substitutional H on an O site in amorphous indium magnesium oxide (In/Mg = 5/1), mean of the values at the individual sites; HISS (remark: a learned potential made the glass; not checked against measurements); reaction energy per H of filling the vacancy from H2 gas (negative if favourable) (charge 0 when empty and +1 when filled, Fermi level at the conduction band minimum) -0.53 eV; reaction energy per H of filling the vacancy from H2 gas (negative if favourable) (charge +2 when empty and +1 when filled, Fermi level at the conduction band minimum) -0.38 eV
aqueous reaction Si(NH2)2(OH)-N(SiH3)2 + H3PO4 + H3O⁺ (Si–N cleavage, silicon nitride cluster model), reactants plus 3 explicit H2O, preformed etchant complex conc. 1 M, associative mechanism; PBE0-D3(BJ)/SMD//B3LYP-D4 (remark: this method missed its lab check; the change with temperature is unreliable; probably overstates the barrier, as another protonated group would leave first; ωB97M-V's Si-N barriers are far below those from measured etch rates); log10 of the Eyring rate per bond in s⁻¹ (80 °C, 1 mol/L of preassociated etchant) 6.8; log10 of the Eyring rate per bond in s⁻¹ (160 °C, 1 mol/L of preassociated etchant) 7.8
slab of orthorhombic Hf0.5Zr0.5O2 between the (001) faces of two tungsten electrodes, with a further 6.0 O atoms per square nanometre, W atom (bonded to 1 N at 1.90 Å, 1 O at 1.94 Å and 5 W at 2.61 to 3.27 Å; bonded to the added N; in the electrode's outer plane that the polarization points towards) at interstitial N (in the electrode's outer plane that the polarization points towards) in a stack; PBEsol ΔSCF on r2SCAN geometries (remark: atoms' shifts narrowly missed their lab check; one small model of the interface; the stack has a lower, rebuilt form; atoms move off their sites); core-level W 4f binding-energy shift (relative to the same atom without the defect) 0.43 eV; initial-state part of the W 4f shift (relative to the same atom without the defect) 0.32 eV; final-state (screening) part of the W 4f shift (relative to the same atom without the defect) 0.11 eV
Al–As bond cleavage in AlCl2(H2O)-AsH2 (a cluster model of AlAs) by HBr in aqueous solution, 1 M preassembled etchant plus 3 more explicit water molecules, initial binding of the incoming ligand at the metal, not the lowest channel identified; LC-ωPBE-D3(BJ)/SMD//B3LYP-D4 (remark: this method missed its lab check; the metal has fewer neighbors than in many solids, so may react far more easily than its film; the metal may hold too few waters; ωB97M-V's barriers on metals are below measured ones); Gibbs energy barrier at 25 °C (largest rise from the reactants or any minimum reached first) 46.5 kJ/mol
Zn-site-doped InGaZnO4 (R3m, W/(W + Zn) = 4 at.%, N_W = 4.9×10²⁰ cm⁻³), Ga/Zn layer-ordered crystal, charge-neutral dopants repeated periodically, cell at the pristine-host r2SCAN lattice, dopant site 3m, spin-orbit omitted; r²SCAN (remark: not checked against measurements); shift of the valence band edge on doping (aligned at the host's cores) -0.027 eV; spectral weight kept by the valence band edge 81 %; share of the valence band edge on W 0.1 %; spin splitting of the valence band edge (minority minus majority) 0.001 eV; shift of the conduction band edge on doping (aligned at the host's cores) -0.037 eV; spectral weight kept by the conduction band edge 99 %
β-Si3N4(0001) with 6.0 F and 6.0 NH per nm², ligand transfer F* + SiCl3(CH3) → Cl* + SiFCl2(CH3), which hands Cl to a top Si atom (originally bonded to 3 N and 1 F), 1.50 nm² cell; transition-state theory on RPBE//r2SCAN+rVV10 (remark: r2SCAN+rVV10 missed its lab check on barriers); log10 of the rate of crossing the barrier in s⁻¹ (from the gas at 1 Torr, per free site, 150 °C) -38.1; log10 of the rate of crossing the barrier in s⁻¹ (from the gas at 1 Torr, per free site, 250 °C) -30.8; log10 of the rate of crossing the barrier in s⁻¹ (from the gas at 1 Torr, per free site, 350 °C) -25.8
F added to a Si dangling bond backed by two C and one N, near the interface between nitrided SiO2 and the (11-20) face of 4H-SiC, depth 0.7 Å in 4H-SiC, interface 1; HSE06 (remark: one site in one model); net spin moment (charge state 0) 0.00 μB; length of the F atom's shortest bond, to Si (charge state 0) 1.589 Å; intrinsic atomic orbital (IAO) charge of the F atom (charge state 0) -0.53 e
surface-hydroxylated m-HfO2(-111) (2.3 OH_t and 2.3 OH_br per nm²), O atom (in C10H14IrO4; bonded to C and Ir, and to Hf of the surface) of the adsorbed product of the step O-H* + Ir(acac)3 → O-Ir(acac)2* + Hacac, at a coverage of 0.76/nm²; PBEsol ΔSCF on r2SCAN+rVV10 geometries (remark: not checked against measurements; the product may have lower forms); core-level O 1s binding-energy shift (relative to O bonded to C and Ir in gaseous Ir(acac)3) 0.67 eV
interstitial oxygen near the interface between amorphous Al2O3 and bixbyite In2O3(001), 2.7 Å into amorphous Al2O3 from interface 2, bonded to 1 Al + 1 In + 1 O at charge +2 and to 2 Al + 2 In at charge -2; HSE06 (remark: one site in one model; one charge is only metastable; the defect moves or rebonds away from this site; not converged with the cell's size; its depth differs with its charge; this method missed its lab check); transition level above valence band of bixbyite In2O3 (0/-1) 2.67 eV; transition level below conduction band of bixbyite In2O3 (0/-1) -0.07 eV; transition level above valence band of amorphous Al2O3 (0/-1) 2.32 eV; transition level below conduction band of amorphous Al2O3 (0/-1) 3.12 eV
interstitial O near the a-HfO2/a-Al2O3 interface, at a depth of 1.7 Å in amorphous Al2O3 from interface 1, bonded to 2 Al + 1 Hf for q = +2 and to 3 Al for q = -2; HSE06 (remark: one site in one model); net spin moment (charge state 0) 0.00 μB; length of the O atom's shortest bond, to O (charge state 0) 1.411 Å; intrinsic atomic orbital (IAO) charge of the O atom (charge state 0) -0.47 e
third activated complex of the reaction in which an aqueous HF2⁻ ion breaks the silicon–germanium bond of the SiGe model compound SiF3-Ge(SiH3)3, 3 further explicit waters, etchant at 1 mol/L, associative path; at this point: Si-Ge breaks; ωB97M-V/SMD//B3LYP-D4; Si-Ge Wiberg bond order (bond to the leaving group) 0.12; intrinsic atomic orbital charge on the central Si 2.05 e; intrinsic atomic orbital charge on the leaving Ge -0.58 e
amorphous indium gallium oxide with an atomic In:Ga ratio of 2:1, O atom (neighbours Ga at 1.83 Å (which has 3 O), Ga at 1.95 Å (5 O), In at 2.23 Å (6 O); 2.86 Å from the defect) at an O vacancy (charge +1; the missing O was bonded to 2 In and 1 Ga; nearest metals Ga at 1.8 Å, In at 2.1 Å, In at 2.3 Å, In at 3.2 Å and Ga at 3.3 Å); LAK on r2SCAN geometries (remark: a learned potential made the glass; the structure isn't a minimum in HSE06; it may ionize in a larger cell; this form is never the stable one in HSE06); net s spin on the atom (in its PAW sphere) 0.007 electrons; net p spin on the atom (in its PAW sphere) 0.058 electrons